Calculated properties

With diffusion Monte Carlo on cohesion (with LDA's fixed nodes, against r2SCAN), we obtain for double perovskite ScBa2SbO6 a DMC correction to the cohesive energy of -0.07 eV atom⁻¹.

Calculations on Sr2BeN2 (space group I4/mmm) with diffusion Monte Carlo on cohesion (with LDA's fixed nodes, against r2SCAN) yield a DMC correction to the cohesive energy of -0.18 eV atom⁻¹.

Calculations on Sr2CaAsN (space group Imma) with diffusion Monte Carlo on cohesion (with LDA's fixed nodes, against r2SCAN+rVV10) yield a DMC correction to the cohesive energy of -0.34 eV atom⁻¹.

Calculations on Be2CaP2 (space group P-3m1) with diffusion Monte Carlo on cohesion (with LDA's fixed nodes, against r2SCAN) yield a DMC correction to the cohesive energy of -0.27 eV atom⁻¹.

With diffusion Monte Carlo on cohesion (with LDA's fixed nodes, against r2SCAN), we obtain for calcium dichloride (CaCl2) (space group Pbcn) a DMC correction to the cohesive energy of -0.05 eV atom⁻¹.

With diffusion Monte Carlo on cohesion (with LDA's fixed nodes, against r2SCAN+rVV10), we obtain for BaSi6N8 (space group Imm2) a DMC correction to the cohesive energy of -0.10 eV atom⁻¹.

With diffusion Monte Carlo on cohesion (with LDA's fixed nodes, against r2SCAN+rVV10), we obtain for YSb3Se6 (space group P2_1/m) a DMC correction to the cohesive energy of -0.14 eV atom⁻¹.

Calculations on Mg5Se4S (space group Immm) with diffusion Monte Carlo on cohesion (with LDA's fixed nodes, against r2SCAN) yield a DMC correction to the cohesive energy of -0.04 eV atom⁻¹.

Calculations on BeMgSe2 (space group I-42d) with diffusion Monte Carlo on cohesion (with LDA's fixed nodes, against r2SCAN) yield a DMC correction to the cohesive energy of -0.08 eV atom⁻¹.

With diffusion Monte Carlo on cohesion (with LDA's fixed nodes, against r2SCAN), we obtain for C6H5N3 (space group P2_1/m) a DMC correction to the cohesive energy of 0.02 eV atom⁻¹.

With diffusion Monte Carlo on cohesion (with LDA's fixed nodes, against r2SCAN), we obtain for cubic strontium difluoride a DMC correction to the cohesive energy of -0.01 eV atom⁻¹.

With diffusion Monte Carlo on cohesion (with LDA's fixed nodes, against r2SCAN), we obtain for Al2MgSiN4 (space group Pmn2_1) a DMC correction to the cohesive energy of 0.00 eV atom⁻¹.

With diffusion Monte Carlo on cohesion (with LDA's fixed nodes, against r2SCAN), we obtain for LiAlO2 (space group P41212) a DMC correction to the cohesive energy of 0.01 eV atom⁻¹.

With diffusion Monte Carlo on cohesion (with LDA's fixed nodes, against r2SCAN), we obtain for BeCaSi2Sb4 (space group I-4) a DMC correction to the cohesive energy of -0.06 eV atom⁻¹.

With diffusion Monte Carlo on cohesion (with LDA's fixed nodes, against r2SCAN), we obtain for pseudowollastonite-type YSiO2N (space group C2/c) a DMC correction to the cohesive energy of 0.02 eV atom⁻¹.

With diffusion Monte Carlo on cohesion (with LDA's fixed nodes, against r2SCAN), we obtain for Al2CS (space group R-3m) a DMC correction to the cohesive energy of -0.02 eV atom⁻¹.